Simulation summary

Crystal & Symmetry & Method & Remark & Result \\
\hline
CoPt₂ & Immm, #71 & DFT-LDA & doubtful: it includes the strain energy of another functional's geometry & ΔH_f 0.0 eV/atom \\
BaLu2O4 & Fd-3m & HSE06 hybrid DFT & - & theoretical bandgap 4.4 eV \\